{"formula": "(112)-oriented NaYSnO4 surface", "sg": "Pnma", "xc": "DFT-r2SCAN", "remark": "on (112), next to O and Y", "energy of H2's fragments side by side in r2SCAN [eV]": -0.69}
{"formula": "La8Ti7IrNb7MoO48", "sg": "P1", "xc": "r²SCANh", "net magnetic moment [μB per atom]": 0.00}